1. NiPtO4 (P-3m1), 1 + 1 superlattice: r²SCAN (remark: doubtful) relative permittivity ε_r (electronic contribution, averaged over directions) 11.16, orientationally averaged refractive index in the long-wavelength limit 3.341
2. Ca2ZrSiO6 (P4/mmm), SL with (m, n) = (1, 1): PBEsol relative permittivity ε_r (electronic contribution, averaged over directions) 4.339, orientationally averaged refractive index in the long-wavelength limit 2.083, optical birefringence (extraordinary minus ordinary) -0.067
3. CaMgSn2O6 (Amm2), 1 + 1 superlattice: PBEsol relative permittivity ε_r (electronic contribution, averaged over directions) 4.329, orientationally averaged refractive index in the long-wavelength limit 2.081
4. NaRhSe2 (R-3m): PBEsol (remark: doubtful) relative permittivity ε_r (electronic contribution, averaged over directions) 14.93, orientationally averaged refractive index in the long-wavelength limit 3.864
5. MgAsP (C222), 2 + 2 superlattice: SG4 (remark: doubtful) relative permittivity ε_r (electronic contribution, averaged over directions) 10.78, orientationally averaged refractive index in the long-wavelength limit 3.283
6. ScInNb2O8 (P21), 2 + 2 superlattice: PBEsol relative permittivity ε_r (electronic contribution, averaged over directions) 5.949, orientationally averaged refractive index in the long-wavelength limit 2.439
7. CaCdSi2O6 (P4/mmm), SL with (m, n) = (1, 1): PBEsol relative permittivity ε_r (electronic contribution, averaged over directions) 4.098, orientationally averaged refractive index in the long-wavelength limit 2.024, optical birefringence (extraordinary minus ordinary) -0.004
8. Al2SbAs (Cmmm), SL with (m, n) = (1, 1): PBEsol (remark: doubtful) relative permittivity ε_r (electronic contribution, averaged over directions) 10.57, orientationally averaged refractive index in the long-wavelength limit 3.251
9. LiLuPdSi (F-43m): PBEsol (remark: doubtful) relative permittivity ε_r (electronic contribution, averaged over directions) 19.91, orientationally averaged refractive index in the long-wavelength limit 4.462
10. Ba2Sr2AgAuO4F2 (C2/m), SL with (m, n) = (4, 4): PBEsol relative permittivity ε_r (electronic contribution, averaged over directions) 3.747, orientationally averaged refractive index in the long-wavelength limit 1.936
11. Ca2MgBeSb2H2 (P3m1), SL with (m, n) = (1, 1): PBEsol relative permittivity ε_r (electronic contribution, averaged over directions) 10.55, orientationally averaged refractive index in the long-wavelength limit 3.248
12. K2BrCl (P4/mmm), SL with (m, n) = (3, 3): r²SCAN relative permittivity ε_r (electronic contribution, averaged over directions) 2.347, orientationally averaged refractive index in the long-wavelength limit 1.532, optical birefringence (extraordinary minus ordinary) -0.002
13. HfAuGa (F-43m): PBEsol (remark: doubtful) relative permittivity ε_r (electronic contribution, averaged over directions) 20.56, orientationally averaged refractive index in the long-wavelength limit 4.534
14. ZnCN2 (zinc carbodiimide) (R-3m): PBEsol relative permittivity ε_r (electronic contribution, averaged over directions) 4.975, optical absorption threshold at 10 per micron 3.916 eV, reflectance at 589 nm 18.01 %, refractive index at 589 nm 2.474, absorption index k at 589 nm 0.000, refractive index at 193 nm 1.919
15. ScInN2 (Pmn21), SL with (m, n) = (2, 2): PBEsol relative permittivity ε_r (electronic contribution, averaged over directions) 6.975, orientationally averaged refractive index in the long-wavelength limit 2.641
16. Ag2AlGaO4 (R-3m), 1 + 1 superlattice: PBEsol relative permittivity ε_r (electronic contribution, averaged over directions) 6.180, orientationally averaged refractive index in the long-wavelength limit 2.486
17. RbKNb2O6 (Amm2), SL with (m, n) = (1, 1): PBEsol relative permittivity ε_r (electronic contribution, averaged over directions) 5.506, orientationally averaged refractive index in the long-wavelength limit 2.347
18. NbCoSi (F-43m): PBEsol (remark: doubtful) relative permittivity ε_r (electronic contribution, averaged over directions) 22.53, orientationally averaged refractive index in the long-wavelength limit 4.747
19. NaLiB2C2 (P-6m2), SL with (m, n) = (2, 2): PBEsol (remark: doubtful) relative permittivity ε_r (electronic contribution, averaged over directions) 9.920, orientationally averaged refractive index in the long-wavelength limit 3.150
20. CdHgC2N4 (P-3m1), SL with (m, n) = (3, 3): PBEsol (remark: doubtful) relative permittivity ε_r (electronic contribution, averaged over directions) 5.558, orientationally averaged refractive index in the long-wavelength limit 2.357
21. rock-salt KCl (Fm-3m): PBEsol relative permittivity ε_r (electronic contribution, averaged over directions) 2.383, orientationally averaged refractive index in the long-wavelength limit 1.544, optical birefringence (extraordinary minus ordinary) 0.000; vs experiment: electronic permittivity = 2.13 (rock-salt, square of optical refractive index), refractive index = 1.49 (at 1064 nm)
22. Mg2SnSiN4 (Pm), 2 + 2 superlattice: AK13 relative permittivity ε_r (electronic contribution, averaged over directions) 4.622, orientationally averaged refractive index in the long-wavelength limit 2.150
23. SnSiO4 (I-4m2): PBEsol relative permittivity ε_r (electronic contribution, averaged over directions) 3.766, orientationally averaged refractive index in the long-wavelength limit 1.941, optical birefringence (extraordinary minus ordinary) 0.026